We ran DD-PBE0 on HSE06 geometries on the Sb_Si–Se_Si pair in silicon (charge 0, spin 1/2, about C3v symmetry, nucleus: Sb with 3 Si at 2.54 to 2.55 Å, part of the defect, 3.94 Å from the atom with the most spin) (remark: probably depends on the cell's size) and found that its ¹²¹Sb nuclear quadrupole coupling constant is 214 MHz and its Voronoi spin population of the atom is 0.007 electrons.